Computed values

Compound	Case	Functional	Remark	Bulk-to-segregation-site energy difference for the solute, substitutional in bulk CuAl₂ as reference (negative = exothermic segregation) [eV]
substitutional Mo on the Cu sublattice at the Σ5 (310)/[001] STGB in θ-CuAl₂	solute on the Cu site 1.3 Å away from the interface plane, boundary area of 0.91 nm² per solute atom	r2SCAN	not checked against measurements; may depend strongly on the coverage; the solute has traded sites with a host atom; the solute relaxes over 1 Å off that site	-0.46